Simulation summary

crystal	space group	case	method	CQ(⁶⁹Ga) [MHz]	local spin population from Voronoi analysis [electrons]
wurtzite GaN	P63mc	Li on Ga's site next to Mn on Ga's site, charge -2, spin 2, about Cs symmetry, nucleus: Ga with 4 N at 1.91 to 1.95 Å, 3.22 Å from the atom with the most spin	DD-PBE0 on HSE06 geometries	-7.94	0.009
monoclinic Ga2O3	-	Mg-F pair (Mg_Ga–F_O), charge +1, spin 1/2, on the O site with 3 Ga at a mean 1.91 Å and the Ga site with 6 O at a mean 2.00 Å, about C1 symmetry, nucleus: Ga with 4 O at 1.80 to 1.92 Å, 1.92 Å from the atom with the most spin	PBEsol on HSE06 geometries	25.2	-0.003